When IrCu3 in No. 214 is calculated with DFT-r2SCAN (remark: the magnetic order is undecided), the net magnetic moment μ is 0.09 μ_B/atom.
When Sr4Pt in No. 64 is calculated with r2SCAN+rVV10, the net magnetic moment μ is 0.00 μ_B/atom.
We ran DFT-r2SCAN on Tl2Ag2GeS4 in No. 21 and found that its net magnetic moment μ is 0.00 μ_B/atom.
We ran r2SCAN+rVV10 on Cu3In5As2Se6 in No. 217 and found that its net magnetic moment μ is 0.00 μ_B/atom.
We ran DFT-r2SCAN on YAlO3 in No. 206 and found that its net magnetic moment μ is 0.00 μ_B/atom.
We ran DFT-HSE06 on BaGaI3 in No. 62 and found that its net magnetic moment μ is 0.00 μ_B/atom.
We ran DFT-r2SCAN on BaCu11Al2 in Ibam and found that its net magnetic moment μ is 0.00 μ_B/atom.
We ran revTPSS on ramsdellite TiO2 in No. 62 and found that its net magnetic moment μ is 0.00 μ_B/atom.